Simulation summary

## hydroxylated monoclinic HfO2(-111), with 2.3 terminal OH and 2.3 bridging OH per nm², surface Hf atom (bonded to 6 O, and to N of the adsorbate; 1.8 Å below the adsorbate-free surface's top heavy atom) beside the adsorbed product of the step O-Zr(C5H5)(NMe2)2* + H2O → O-Zr(C5H5)(NMe2)(OH)* + HNMe2 (earlier: ZrCp(NMe2)3 binds at O-H and loses NMe2 as HNMe2), coverage 0.76 per nm²
HSE06 ΔSCF on r²SCAN+rVV10 geometries results
remark: its lab check passed, but had no case like this; its calibration, in a metal, may not carry over; the product may have lower forms; less sure for a transition metal in a compound
Hf 4f7/2 binding energy (referenced to the vacuum level of the adsorbate-free surface, calibrated to one measured line): 21.34 eV